Computed values

ZnNiBi2 [P-3m1] by PBE → density of states within about 0.2 eV of the Fermi level 0.458 states/eV per atom, mean Fermi velocity 6.235 10⁵ m/s
HfZrIr6B [P4mm] by r2SCAN → density of states within about 0.2 eV of the Fermi level 0.361 states/eV per atom
Ag2InSn [P3m1], -2% biaxial strain in the (0001) plane by PBEsol (remark: doubtful) → density of states within about 0.2 eV of the Fermi level 0.316 states/eV per atom
CdSrCrBiSe6 [F-43m] by PBE → density of states within about 0.2 eV of the Fermi level 0.954 states/eV per atom, spin polarisation near the Fermi level 30.21 %, largest spin moment on one atom 2.494 μB
PbSn [I-4m2], under 2 GPa by LDA → density of states within about 0.2 eV of the Fermi level 0.553 states/eV per atom, mean Fermi velocity 11.94 10⁵ m/s
LiC6 [P6/mmm], +3% biaxial strain in the (0001) plane by rSCAN → density of states within about 0.2 eV of the Fermi level 0.154 states/eV per atom, energy relative to the unstrained cell 47.07 meV/atom, mean in-plane stress, positive in tension 29.29 GPa
AsVSe4, sheet by PBEsol (remark: doubtful) → density of states within about 0.2 eV of the Fermi level 0.343 states/eV per atom
CuAuSn8 [C222] by r2SCAN (remark: doubtful) → density of states within about 0.2 eV of the Fermi level 0.415 states/eV per atom
Mn2ReCSn [P4/mmm], +0.5% isotropic strain within the (001) plane by PW91 → density of states within about 0.2 eV of the Fermi level 0.671 states/eV per atom, spin polarisation near the Fermi level -12.72 %, largest spin moment on one atom 1.515 μB
InNbS2Se2 [P3m1] by PBE → density of states within about 0.2 eV of the Fermi level 0.886 states/eV per atom
Pd2Si [P6_3/mmc], under 3 GPa by SCAN → density of states within about 0.2 eV of the Fermi level 0.422 states/eV per atom
Cu4Ag2GaSn [Amm2], +2% isotropic strain within the (010) plane by WC → density of states within about 0.2 eV of the Fermi level 0.271 states/eV per atom